Simulation summary

Within DFT-r2SCAN, orthorhombic Al2Nb3Hf2Si2 (Pnma) is found to have a formation enthalpy of -0.63 eV atom⁻¹.
Within r²SCAN+D4, SiSbH (P-3m1) is found to have a formation enthalpy of 0.14 eV atom⁻¹.